Simulation summary

We ran PBEsol+DMFT on CrCu5 in Cm, #8 and found that its maximum PM-phase persistent d-shell moment is 3.671 μ_B and its instantaneous d-shell moment (maximum over sites) is 3.871 μ_B.